First-principles data

SnIn2Se4 [#166]; rVV10; lowest optical phonon at the zone centre (negative if imaginary): -27.83 cm⁻¹
InSnSb [#156], on the lattice of AuSnSb; hybrid DFT (HSE06); lowest optical phonon at the zone centre (negative if imaginary): 109.7 cm⁻¹
ZrZnSn2 [#123], on the lattice of ZrZnAl2; PET-OMat-S (machine-learned potential); lowest optical phonon at the zone centre (negative if imaginary): 137.2 cm⁻¹
Cd2ZrN2 [#164]; DFT-PBEsol; lowest optical phonon at the zone centre (negative if imaginary): 55.87 cm⁻¹